We ran optB86b-vdW on r2SCAN geometries on K solute in cubic Al$_2$Pt (space group Fm$\bar{3}$m) (chemical-potential range limited by precipitation of the pure elements or by vacancies forming spontaneously, without other compounds as competing phases) (remark: the same calculation in r2SCAN missed its lab check; this route is in doubt) and found that its Pt-rich equilibrium activation enthalpy of diffusion via V_Al, with its most stable site as the zero of energy is 1.23 eV and its equilibrium activation energy for diffusion by the Al vacancy mechanism, relative to its most stable site (Al-rich limit) is 3.23 eV.

We ran RPBE on r2SCAN geometries on Ca solute in cubic ScAl$_3$ (space group Pm$\bar{3}$m) (chemical-potential range limited by precipitation of the pure elements or by vacancies forming spontaneously, without other compounds as competing phases) (remark: the same calculation in r2SCAN missed its lab check) and found that its equilibrium activation energy for diffusion by the Al vacancy mechanism, relative to its most stable site (Al-rich limit) is 4.56 eV and its Sc-rich equilibrium activation enthalpy of diffusion via V_Al, with its most stable site as the zero of energy is 1.64 eV.